InGaZnO4 in the amorphous state, Ga atom (bonded to 4 O; 3.98 Å from the defect) at an O vacancy holding one H (charge +1; as H on metal; the missing O was bonded to 2 In and 1 Ga; nearest metals Ga at 1.9 Å, In at 2.1 Å, In at 2.7 Å, In at 3.5 Å and In at 3.6 Å) by LAK on r²SCAN geometries (remark: such values missed their lab check; a learned potential made the glass) => ⁷¹Ga quadrupole coupling C_Q (eQV_zz/h) -11.6 MHz